Computed values

tetragonal Ge1 In4 S3 (space group I4/mmm), (101)-oriented surface, outermost layer InS, subsurface InGe
functional: r2SCAN
work function: 4.3 eV

monoclinic Au1 Sb1 Te1 (space group C2/c), (001)-oriented surface, outermost layer Sb, subsurface Au
functional: r2SCAN+rVV10
work function: 4.6 eV